HISS predicts that an N dangling bond (backed by two Si) near the interface of Si<sub>3</sub>N<sub>4</sub> on Si(001) (in the amorphous Si<sub>3</sub>N<sub>4</sub>, 3.1 Å away from interface 1) (remark: one site in one model; one charge is only metastable; the same calculation in HSE06 missed its lab check) has a transition level above valence band of Si (0/-1) of -0.19 eV.
HISS predicts that an O-vacancy defect near the SiO<sub>2</sub>/Si(001) interface, structure 3 (a-SiO<sub>2</sub> side, 5.6 Å from interface 1, site with 2 Si nearest neighbors) (remark: one site in one model; includes a wider rearrangement of the stack; not converged with the cell's size; the same calculation in HSE06 missed its lab check) has a transition level above valence band of Si (+2/0) of 0.02 eV.
r2SCAN meta-GGA gives interstitial H near the interface of Si4O5N2 on Si(001) (1.3 Å into the Si from interface 1, bonded to 1 N at charge +1, bonded to 1 Si at charge -1) (remark: one site in one model; one charge is only metastable; its rebonding leaves an atom further out short of a bond; its depth differs with its charge; the same calculation in HSE06 missed its lab check) a transition level above valence band of Si (+1/0) of 1.14 eV.
HISS gives near-interface P_Si in the HfO<sub>2</sub>/Si(001) system (at a depth of 0.4 Å in Si, measured from interface 1 between its upper (001) face and HfO<sub>2</sub>) (remark: one site in one model; includes a wider rearrangement of the stack; the same calculation in HSE06 missed its lab check) a transition level above valence band of Si (+1/-1) of 1.30 eV.